* Ag<sub>3</sub>AsO<sub>4</sub> (P-43n, #218), Hg<sub>Ag</sub>, 8.33% Hg: r²SCAN density of states within about 0.4 eV of the Fermi energy 0.065 states/eV per atom
* AlCuSc<sub>2</sub> (P4/mmm, #123): TASK density of states within about 0.4 eV of the Fermi energy 0.531 states/eV per atom
* YScPd (P31m), Ta substituting for Sc, 1 in 9: MGGAC density of states within about 0.4 eV of the Fermi energy 0.930 states/eV per atom
* Sn<sub>2</sub>CuNi (Pmma, #51), neutral v<sub>Ni</sub>, 32-atom cell: vdW-DF2 density of states within about 0.4 eV of the Fermi energy 0.476 states/eV per atom
* Hf6RuIn2 (P-62m), Ga substituting for In, 1 in 6: r²SCAN+SOC density of states within about 0.4 eV of the Fermi energy 0.946 states/eV per atom
* Bi2CuO4 (P4/ncc), Ni substituting for Bi, 1 in 8: r²SCAN (remark: not the ground state) density of states within about 0.4 eV of the Fermi energy 0.137 states/eV per atom, electron spin polarization in an energy window around E<sub>F</sub> 88.20 %, total magnetic moment per cell 5 μB, largest local spin magnetic moment μ<sub>spin</sub> 1.606 μB
* Ti3S5Te (P3m1): MS0 density of states within about 0.4 eV of the Fermi energy 0.318 states/eV per atom
* Ti8Si2C3N3 (P-3m1), Zr substituting for Ti (next to 6 N), 4.17% Zr: GGA-PBEsol density of states within about 0.4 eV of the Fermi energy 0.316 states/eV per atom
* WPt12 (Im-3), neutral Pt vacancy, 26-atom cell: r²SCAN density of states within about 0.4 eV of the Fermi energy 1.013 states/eV per atom
* Al<sub>7</sub>Ni (Fm-3m, #225), Co<sub>Ni</sub>, 1 in 4: r²SCAN-L (remark: doubtful) density of states within about 0.4 eV of the Fermi energy 0.438 states/eV per atom
* Nb<sub>5</sub>Si<sub>3</sub> (P6<sub>3</sub>/mcm, #193), Ga<sub>Si</sub>, 1 in 12: r²SCAN (remark: doubtful: the cells may differ in a second way, such as a distortion that only some of them made, so their differences needn't come from the stated change) density of states within about 0.4 eV of the Fermi energy 0.580 states/eV per atom
* blue gold (In<sub>2</sub>Au), Ni<sub>In</sub>, 1 in 16: GGA-PBEsol density of states within about 0.4 eV of the Fermi energy 0.432 states/eV per atom
* PdSrGe<sub>3</sub> (I4mm, #107): r²SCAN+SOC density of states within about 0.4 eV of the Fermi energy 0.319 states/eV per atom
* HfTiTe4 (P2/m): HSE06+D3(BJ) density of states within about 0.4 eV of the Fermi energy 0.261 states/eV per atom
* RuMnYC<sub>2</sub> (I-4m2, #119): r²SCAN (remark: doubtful: it relaxed to a cell whose proportions differ from the given one's by over 8%) density of states within about 0.4 eV of the Fermi energy 0.413 states/eV per atom, electron spin polarization in an energy window around E<sub>F</sub> -14.44 %, largest local spin magnetic moment μ<sub>spin</sub> 2.527 μB
* InCoIrHf (F-43m, #216), Zn<sub>Co</sub>, 1 in 8: r²SCAN density of states within about 0.4 eV of the Fermi energy 0.355 states/eV per atom, electron spin polarization in an energy window around E<sub>F</sub> 42.91 %, total magnetic moment per cell 7.421 μB, largest local spin magnetic moment μ<sub>spin</sub> 1.428 μB